Calculated properties

Compound, Case, Method, Remark, Result
vitreous Al2SiO5, "reaction Al-O + HCl → Al-Cl + H-O of one molecule with one Al-O bond, for one representative 1.91 Å Al–O bond, attacked Al coordinated by 6 O, leaving O by 3 Al, at 95° and 164° to the breaking bond", PBE0-D3(BJ) on r2SCAN+rVV10 geometries, a learned potential made the glass; the molecule falls apart with no barrier, calculated Γ-point band gap of the product supercell 6.64 eV
vitreous Ta2O5, "reaction Ta-O + HBr → Ta-Br + H-O of one molecule with one Ta-O bond, site selected as typical, Ta–O distance 1.93 Å, first shell of 5 O for the attacked Ta and 2 Ta for the leaving O, Ta–O–Ta = 135°", PBE0-D3(BJ) on r2SCAN+rVV10 geometries, a learned potential made the glass; the molecule falls apart with next to no barrier; the attacked bond doesn't fully break, calculated Γ-point band gap of the product supercell 5.05 eV
vitreous InGaZnO4, "reaction Ga-O + CH3OH → Ga-OCH3 + H-O of one molecule with one Ga-O bond, one bond chosen for a low-lying TS, d(Ga–O) = 1.84 Å, ∠Ga–O–Ga = 114° and 152° from this bond, 4 O on the attacked Ga, 3 Ga on the leaving O", PBE0-D3(BJ) on r2SCAN+rVV10 geometries, a learned potential made the glass; the attacked bond doesn't fully break; a higher saddle may lie on the way, calculated zone-centre energy gap of the cell at the reaction's saddle point 3.43 eV
silicon-rich hydrogenated amorphous silicon nitride (SiN:H) with 13% H (modelled as Si52N56H16), "reaction Si-H + H2 → Si-H + H2 of one molecule with one Si-H bond, at one 1.5 Å bond picked for a low transition state, with the attacked Si bonded to 1 H, 1 N and 2 Si, and the leaving H to 1 Si", r2SCAN+rVV10, the glass is a bond-switching model; the search may have missed a lower form, calculated Γ-point band gap of the product supercell 2.65 eV
glassy phosphosilicate network of composition Si32P4O74 with 0.125 P atoms per Si, "reaction P-O + CH3OH → P-OCH3 + H-O of one molecule with one P-O bond, attack at the P of one PO4 unit, 1.59 Å bond picked for low final-state energy, leaving O shared by 2 P with a bridging angle of 132°", PBE0-D3(BJ) on r2SCAN+rVV10 geometries, the glass is a bond-switching model, "calculated E_g(Γ) before the molecule arrives 7.79 eV; calculated E_g (supercell, Γ, pre-reaction complex) 6.95 eV; calculated Γ-point band gap of the product supercell 7.51 eV"